When the Au_Rh defect (site 1 of 3) in Ge3La2Rh4Si (P-4m2) (substituted fraction x = 1/16) is calculated with WC (remark: doubtful: it includes the strain energy of another functional's geometry), the substitutional energy is 0.96 eV.
When the Re_V defect in tetragonal zircon bismuth vanadate (I4_1/amd) (substituted fraction x = 1/6) is calculated with WC (remark: doubtful: it includes the strain energy of another functional's geometry), the substitutional energy is 5.07 eV.